Simulation summary

## MgAl2Se4 (I-42m), P substituting for Se, 1 in 20
LDA results
computed widest gap near the Fermi level: 1.205 eV
computed gap between filled and empty levels: 0.382 eV

## AlScN2 (R3m, rhombohedral), neutral vacancy on the Sc sublattice (V_{Sc}) (site 1 of 2), 32-atom cell
HSE06 results
computed widest gap near the Fermi level: 1.363 eV
computed gap between filled and empty levels: 1.232 eV
net spin moment of the cell: 3 μB
largest spin moment on one atom: 0.680 μB